Calculated properties

PBEsol on HSE06 geometries run on monoclinic zirconium oxide, (Sc_Zr–V_O) defect complex, charge 0, spin 1/2, on the O site with 3 Zr at a mean 2.09 Å, about C1 symmetry, nucleus: Zr with 6 O at 2.04 to 2.26 Å, 3.45 Å from the atom with the most spin (remark: hardly checked against measurements for such a metal; the orbital term is left out, and may be large; the isotropic part lacks core polarization) finished: ⁹¹Zr dipolar hyperfine term T (A∥ = a_iso + 2T) = -11.4 MHz
HSE06 run on ordered Hf₀.₅Zr₀.₅O₂ [Pc], (Al_Zr–Ti_Hf) defect complex, polar orthorhombic phase, Hf and Zr in alternate (001) planes, charge -2, spin 1/2, about C1 symmetry, nucleus: Zr with 7 O at 2.05 to 2.23 Å, 3.4 Å from the atom with the most spin (remark: hardly checked against measurements for such a metal; the isotropic part lacks core polarization) finished: ⁹¹Zr dipolar hyperfine term T (A∥ = a_iso + 2T) = 0.28 MHz